DFT-r2SCAN gives an O atom (bonded to 2 In and 2 Ga; to 2 In and 1 Ga without the defect; 3.88 Å from the defect) at an O vacancy holding one H (charge -1; as H on metal; the missing O was bonded to 1 Ga and 2 Zn; nearest metals Zn at 1.3 Å, Zn at 1.6 Å, Ga at 1.7 Å, In at 3.1 Å and Zn at 3.5 Å) in low-density amorphous InGaZnO4 (5.24 g/cm³) (remark: such values missed their lab check; a learned potential made the glass; metals trap two of the electrons, and in HSE06 such forms are almost never as stable as charge +1) a quadrupole coupling C_Q of ¹⁷O of 3.64 MHz and a field-gradient asymmetry η of 0.65.